Simulation summary

At the ωB97X-D3(BJ) level, the vapor-phase ligand metathesis of ZrF$_4$ with SiCl$_4$ giving ZrClF$_3$ and SiCl$_3$F shows a Zr–F interatomic distance for the bond that reacts in the first reactant of 1.90 angstrom, a Mayer bond order of the reacting Zr-F bond in the first reactant of 0.92, a first reactant's Hirshfeld charge on zirconium of 1.06 e, an internuclear distance of the reacting Si–Cl bond in the second reactant of 2.02 angstrom, a MBO of the reacting Si–Cl bond in reactant 2 of 1.25 and a q(Si) (Hirshfeld, second reactant) of 0.34 e.

At the PBEsol on HSE06 geometries level, a scandium–germanium defect pair (Sc$_\text{Zr}$–Ge$_\text{Zr}$) in baddeleyite (zirconia) (charge 0, spin 1/2, about C1 symmetry, nucleus: Zr with 7 O at 2.04 to 2.33 Å, 2.17 Å from the atom with the most spin) (remark: a lower, rearranged state exists) shows a quadrupole interaction constant eQV_zz/h for zirconium-91 of -36.2 MHz and an atomic spin population (Voronoi partitioning) of -0.012 electrons.

According to r²SCAN, an O atom (of a hydroxyl; neighbours In at 2.14 Å (which has 6 O), In at 2.21 Å (5 O); H at 0.985 Å; 0.99 Å from the defect) at interstitial H (charge -1; as a hydroxyl; nearest metals In at 2.6 Å, In at 2.7 Å, In at 2.7 Å, In at 3.0 Å and In at 3.1 Å) in In-Ga-Zn oxide (amorphous, 4:1:1 metal atomic ratio) (remark: such values missed their lab check; a learned potential made the glass; it may ionize in a larger cell; metals trap two of the electrons, and in HSE06 such forms are almost never as stable as charge +1) has a C_Q (e²qQ/h) of ¹⁷O of -4.80 MHz and a quadrupole asymmetry parameter η of 0.72.

At the PBEsol level, the band of the Hf-O stretch of OH bonded to Hf (mixed with the torsion of OH bonded to Hf; 3 modes per cell) at the reacting site before the step O-H* + HfI4 → O-HfI3* + HI on hydroxylated monoclinic HfO2(-111), with 2.3 terminal OH and 2.3 bridging OH per nm² (1.3 nm² cell) shows a bond length averaged over the stretching bonds of 2.049 angstrom.